First-principles data

Q: What does PBEsol give for wurtzite-structure AlN with 16.7% of its cation sites occupied by La ((0001) film at -3% biaxial strain, one quasi-random Al40La8N48 cell, single domain) (remark: not checked against measurements)?
A: The elastic constant C11 is 290 GPa, the elastic constant C12 is 160 GPa, the elastic constant C13 is 112 GPa, the elastic constant C33 is 330 GPa and the elastic constant C44 is 63 GPa.

Task: estimate the HSE06 result for Si-doped polar orthorhombic (Pca2_1) ZrO₂ with Si on 6.25% of the cation sites and uncompensated vacancies on 3.12% of the O sites (stress-free, one quasi-random Zr30Si2O62 cell, single domain, axis 1 the long one and 3 along the polarization as counted from fluorite) (remark: not checked against measurements).
Answer: elastic constant C11 303 GPa, elastic constant C22 378 GPa, elastic constant C33 382 GPa, elastic constant C23 130 GPa, elastic constant C13 93 GPa and elastic constant C12 117 GPa

Q: What does HSE06 give for wurtzite AlN with Zn on 16.7% of the cation sites and Ti on 16.7% of the cation sites (stress-free, one quasi-random Al32Zn8Ti8N48 cell, single domain) (remark: not checked against measurements)?
A: The elastic constant C11 is 341 GPa, the elastic constant C12 is 142 GPa, the elastic constant C13 is 121 GPa, the elastic constant C33 is 296 GPa and the elastic constant C44 is 99 GPa.

Q: What does r2SCAN give for polar orthorhombic (Pca21) HfO2 with Ce on 6.25% of the cation sites ((001) film at -2% biaxial strain, one quasi-random Hf30Ce2O64 cell, single domain, axis 1 the long one and 3 along the polarization as counted from fluorite) (remark: not checked against measurements)?
A: The elastic constant C11 is 450 GPa, the elastic constant C22 is 418 GPa, the elastic constant C33 is 433 GPa, the elastic constant C23 is 156 GPa, the elastic constant C13 is 142 GPa and the elastic constant C12 is 196 GPa.

Task: estimate the LDA result for wurtzite ZnO with Cd on 8.33% of the cation sites (stress-free, one quasi-random Zn44Cd4O48 cell, single domain) (remark: not checked against measurements).
Answer: elastic constant C11 212 GPa, elastic constant C12 136 GPa, elastic constant C13 122 GPa, elastic constant C33 225 GPa and elastic constant C44 35 GPa

Task: estimate the r2SCAN result for wurtzite-structure ZnO with 66.7% of its cation sites occupied by Mg ((0001) film at -2% biaxial strain, one quasi-random Mg32Zn16O48 cell, single domain) (remark: not checked against measurements).
Answer: elastic constant C11 215 GPa, elastic constant C12 121 GPa, elastic constant C13 102 GPa, elastic constant C33 216 GPa and elastic constant C44 44 GPa

Task: estimate the r²SCAN+rVV10 result for wurtzite Al0.67Sc0.33N with Y on 8.33% of the cation sites (stress-free, one quasi-random Al28Sc16Y4N48 cell, single domain) (remark: not checked against measurements).
Answer: elastic constant C11 277 GPa, elastic constant C12 149 GPa, elastic constant C13 132 GPa, elastic constant C33 195 GPa and elastic constant C44 96 GPa

Task: estimate the r²SCAN+rVV10 result for Hf₀.₅Zr₀.₅O₂:Si (Pca2₁, Si on 6.25% of cation sites) ((111) film at 0% biaxial strain, one quasi-random Hf15Zr15Si2O64 cell, single domain, axis 1 the long one and 3 along the polarization as counted from fluorite) (remark: not checked against measurements).
Answer: elastic constant C11 313 GPa, elastic constant C22 381 GPa, elastic constant C33 386 GPa, elastic constant C23 131 GPa, elastic constant C13 97 GPa and elastic constant C12 121 GPa

Q: What does HSE06 give for Li/Y co-substituted wurtzite ZnO with cation-site fractions of 16.7% Li and 16.7% Y (stress-free, one quasi-random Zn32Li8Y8O48 cell, single domain) (remark: not checked against measurements)?
A: The elastic constant C11 is 153 GPa, the elastic constant C12 is 96 GPa, the elastic constant C13 is 79 GPa, the elastic constant C33 is 145 GPa and the elastic constant C44 is 41 GPa.

Task: estimate the r²SCAN+rVV10 result for Hf-doped wurtzite AlN with Hf on 6.25% of cation sites and charge-compensating vacancies on 2.08% of cation sites ((0001) film at +3% biaxial strain, one quasi-random Al44Hf3N48 cell, single domain) (remark: not checked against measurements).
Answer: elastic constant C11 323 GPa, elastic constant C12 102 GPa, elastic constant C13 108 GPa, elastic constant C33 232 GPa and elastic constant C44 124 GPa

Task: estimate the r²SCAN+rVV10 result for polar orthorhombic (Pca21) HfO2 with Ca on 3.12% of the cation sites and Nb on 6.25% of the cation sites (stress-free, one quasi-random Hf29Nb2CaO64 cell, single domain, axis 1 the long one and 3 along the polarization as counted from fluorite) (remark: not checked against measurements).
Answer: elastic constant C11 394 GPa, elastic constant C22 405 GPa, elastic constant C33 393 GPa, elastic constant C23 131 GPa, elastic constant C13 115 GPa and elastic constant C12 152 GPa

Task: estimate the r²SCAN+rVV10 result for Pca2_1 Hf₀.₅Zr₀.₅O₂:(La,Ce) with 12.5% La and 6.25% Ce on the cation sublattice and 3.12% charge-compensating V_O on the O sublattice (stress-free, one quasi-random Hf13Zr13La4Ce2O62 cell, single domain, axis 1 the long one and 3 along the polarization as counted from fluorite) (remark: not checked against measurements; the polar phase is strongly distorted).
Answer: elastic constant C11 332 GPa, elastic constant C22 371 GPa, elastic constant C33 367 GPa, elastic constant C23 137 GPa, elastic constant C13 117 GPa and elastic constant C12 131 GPa

Q: What does LDA give for Be-doped polar orthorhombic ZrO₂ (Pca2₁) with Be on 3.12% of cation sites and charge-compensating vacancies on 1.56% of O sites (stress-free, one quasi-random Zr31BeO63 cell, single domain, axis 1 the long one and 3 along the polarization as counted from fluorite) (remark: not checked against measurements)?
A: The elastic constant C11 is 368 GPa, the elastic constant C22 is 364 GPa, the elastic constant C33 is 337 GPa, the elastic constant C23 is 112 GPa, the elastic constant C13 is 133 GPa and the elastic constant C12 is 160 GPa.

Task: estimate the HSE06 result for Ho-doped polar orthorhombic Hf₀.₅Zr₀.₅O₂ (Pca2₁) with Ho on 6.25% of cation sites and charge-compensating vacancies on 1.56% of O sites (stress-free, one quasi-random Hf15Zr15Ho2O63 cell, single domain, axis 1 the long one and 3 along the polarization as counted from fluorite) (remark: not checked against measurements).
Answer: elastic constant C11 349 GPa, elastic constant C22 395 GPa, elastic constant C33 393 GPa, elastic constant C23 129 GPa, elastic constant C13 105 GPa and elastic constant C12 137 GPa

Q: What does r2SCAN give for Lu-doped polar orthorhombic HfO₂ (Pca2₁) with Lu on 12.5% of cation sites and charge-compensating vacancies on 3.12% of O sites (stress-free, one quasi-random Hf28Lu4O62 cell, single domain, axis 1 the long one and 3 along the polarization as counted from fluorite) (remark: not checked against measurements)?
A: The elastic constant C11 is 349 GPa, the elastic constant C22 is 389 GPa, the elastic constant C33 is 396 GPa, the elastic constant C23 is 131 GPa, the elastic constant C13 is 111 GPa and the elastic constant C12 is 142 GPa.

Task: estimate the r²SCAN+rVV10 result for Ca/Hf co-substituted wurtzite Al₀.₆₇Sc₀.₃₃N with cation-site fractions of 8.33% Ca and 8.33% Hf (stress-free, one quasi-random Al24Sc16Hf4Ca4N48 cell, single domain) (remark: not checked against measurements).
Answer: elastic constant C11 266 GPa, elastic constant C12 153 GPa, elastic constant C13 133 GPa, elastic constant C33 149 GPa and elastic constant C44 100 GPa

Task: estimate the r²SCAN+rVV10 result for Pca2_1 Hf₀.₅Zr₀.₅O₂:(Al,Si) with 6.25% Al and 3.12% Si on the cation sublattice and 1.56% charge-compensating V_O on the O sublattice (stress-free, one quasi-random Zr15Hf14Al2SiO63 cell, single domain, axis 1 the long one and 3 along the polarization as counted from fluorite) (remark: not checked against measurements; the polar phase is strongly distorted).
Answer: elastic constant C11 300 GPa, elastic constant C22 392 GPa, elastic constant C33 399 GPa, elastic constant C23 139 GPa, elastic constant C13 93 GPa and elastic constant C12 122 GPa

Q: What does r2SCAN give for polar orthorhombic (Pca21) ZrO2 with Si on 6.25% of the cation sites ((111) film at -1% biaxial strain, one quasi-random Zr30Si2O64 cell, single domain, axis 1 the long one and 3 along the polarization as counted from fluorite) (remark: not checked against measurements; the polar phase is strongly distorted)?
A: The elastic constant C11 is 300 GPa, the elastic constant C22 is 372 GPa, the elastic constant C33 is 380 GPa, the elastic constant C23 is 132 GPa, the elastic constant C13 is 97 GPa and the elastic constant C12 is 118 GPa.

Q: What does LDA give for wurtzite AlN with B on 8.33% of the cation sites ((0001) film at +2% biaxial strain, one quasi-random Al44B4N48 cell, single domain) (remark: not checked against measurements)?
A: The elastic constant C11 is 374 GPa, the elastic constant C12 is 119 GPa, the elastic constant C13 is 116 GPa, the elastic constant C33 is 323 GPa and the elastic constant C44 is 128 GPa.

Q: What does r2SCAN give for Zn/Sn co-substituted wurtzite AlN with cation-site fractions of 12.5% Zn and 12.5% Sn (stress-free, one quasi-random Al36Zn6Sn6N48 cell, single domain) (remark: not checked against measurements)?
A: The elastic constant C11 is 354 GPa, the elastic constant C12 is 130 GPa, the elastic constant C13 is 102 GPa, the elastic constant C33 is 342 GPa and the elastic constant C44 is 100 GPa.

Q: What does r²SCAN+rVV10 give for In-doped polar orthorhombic HfO₂ (Pca2₁) with In on 12.5% of cation sites and charge-compensating vacancies on 3.12% of O sites (stress-free, one quasi-random Hf28In4O62 cell, single domain, axis 1 the long one and 3 along the polarization as counted from fluorite) (remark: not checked against measurements)?
A: The elastic constant C11 is 359 GPa, the elastic constant C22 is 388 GPa, the elastic constant C33 is 381 GPa, the elastic constant C23 is 133 GPa, the elastic constant C13 is 110 GPa and the elastic constant C12 is 147 GPa.

Q: What does LDA give for wurtzite-structure GaN with 33.3% of its cation sites occupied by Lu ((0001) film at -1% biaxial strain, one quasi-random Ga32Lu16N48 cell, single domain) (remark: not checked against measurements)?
A: The elastic constant C11 is 271 GPa, the elastic constant C12 is 145 GPa, the elastic constant C13 is 129 GPa, the elastic constant C33 is 245 GPa and the elastic constant C44 is 64 GPa.

Task: estimate the r2SCAN result for Zn/Si co-substituted wurtzite GaN with cation-site fractions of 16.7% Zn and 16.7% Si ((0001) film at -2% biaxial strain, one quasi-random Ga32Zn8Si8N48 cell, single domain) (remark: not checked against measurements).
Answer: elastic constant C11 389 GPa, elastic constant C12 162 GPa, elastic constant C13 107 GPa, elastic constant C33 431 GPa and elastic constant C44 92 GPa

Q: What does PBEsol give for wurtzite-structure AlN with 4.17% of its cation sites occupied by Nd (stress-free, one quasi-random Al46Nd2N48 cell, single domain) (remark: not checked against measurements)?
A: The elastic constant C11 is 348 GPa, the elastic constant C12 is 134 GPa, the elastic constant C13 is 109 GPa, the elastic constant C33 is 331 GPa and the elastic constant C44 is 100 GPa.

Q: What does LDA give for Pca2₁ ZrO₂ with Ga on 6.25% and Nb on 6.25% of the cation sites (stress-free, one quasi-random Zr28Ga2Nb2O64 cell, single domain, axis 1 the long one and 3 along the polarization as counted from fluorite) (remark: not checked against measurements)?
A: The elastic constant C11 is 363 GPa, the elastic constant C22 is 376 GPa, the elastic constant C33 is 375 GPa, the elastic constant C23 is 129 GPa, the elastic constant C13 is 114 GPa and the elastic constant C12 is 145 GPa.

Q: What does LDA give for wurtzite GaN with Gd on 8.33% of the cation sites (stress-free, one quasi-random Ga44Gd4N48 cell, single domain) (remark: not checked against measurements)?
A: The elastic constant C11 is 321 GPa, the elastic constant C12 is 137 GPa, the elastic constant C13 is 112 GPa, the elastic constant C33 is 338 GPa and the elastic constant C44 is 84 GPa.

Q: What does HSE06 give for polar orthorhombic (Pca21) ZrO2 with S on 6.25% of the anion sites (stress-free, Zr32O60S4 cell, single domain, axis 1 the long one and 3 along the polarization as counted from fluorite) (remark: not checked against measurements)?
A: The elastic constant C11 is 328 GPa, the elastic constant C22 is 333 GPa, the elastic constant C33 is 330 GPa, the elastic constant C23 is 121 GPa, the elastic constant C13 is 94 GPa and the elastic constant C12 is 149 GPa.

Task: estimate the LDA result for polar o-ZrO₂ co-doped with cation-site Nb (6.25%) and anion-site N (3.12%) (stress-free, one quasi-random Zr30Nb2O62N2 cell, single domain, axis 1 the long one and 3 along the polarization as counted from fluorite) (remark: not checked against measurements).
Answer: elastic constant C11 399 GPa, elastic constant C22 394 GPa, elastic constant C33 381 GPa, elastic constant C23 135 GPa, elastic constant C13 127 GPa and elastic constant C12 161 GPa

Task: estimate the r2SCAN result for polar orthorhombic (Pca21) ZrO2 with Dy on 12.5% of the cation sites and compensating vacancies on 3.12% of the O sites (stress-free, one quasi-random Zr28Dy4O62 cell, single domain, axis 1 the long one and 3 along the polarization as counted from fluorite) (remark: not checked against measurements; a more distorted form of the stress-free polar phase is lower).
Answer: elastic constant C11 327 GPa, elastic constant C22 359 GPa, elastic constant C33 372 GPa, elastic constant C23 130 GPa, elastic constant C13 111 GPa and elastic constant C12 135 GPa

Q: What does PBEsol give for Zn/Ti co-substituted wurtzite AlN with cation-site fractions of 8.33% Zn and 8.33% Ti ((0001) film at -3% biaxial strain, one quasi-random Al40Zn4Ti4N48 cell, single domain) (remark: not checked against measurements)?
A: The elastic constant C11 is 391 GPa, the elastic constant C12 is 177 GPa, the elastic constant C13 is 123 GPa, the elastic constant C33 is 389 GPa and the elastic constant C44 is 85 GPa.

Q: What does r²SCAN+rVV10 give for Pca2_1 ZrO₂:(La,Ge) with 12.5% La and 6.25% Ge on the cation sublattice and 3.12% charge-compensating V_O on the O sublattice (stress-free, one quasi-random Zr26La4Ge2O62 cell, single domain, axis 1 the long one and 3 along the polarization as counted from fluorite) (remark: not checked against measurements; the polar phase is strongly distorted; a more distorted form of the stress-free polar phase is lower)?
A: The elastic constant C11 is 240 GPa, the elastic constant C22 is 330 GPa, the elastic constant C33 is 326 GPa, the elastic constant C23 is 120 GPa, the elastic constant C13 is 85 GPa and the elastic constant C12 is 110 GPa.

Task: estimate the r2SCAN result for Pr-doped polar orthorhombic ZrO₂ (Pca2₁) with Pr on 6.25% of cation sites and charge-compensating vacancies on 1.56% of O sites (stress-free, one quasi-random Zr30Pr2O63 cell, single domain, axis 1 the long one and 3 along the polarization as counted from fluorite) (remark: not checked against measurements).
Answer: elastic constant C11 323 GPa, elastic constant C22 357 GPa, elastic constant C33 357 GPa, elastic constant C23 119 GPa, elastic constant C13 99 GPa and elastic constant C12 126 GPa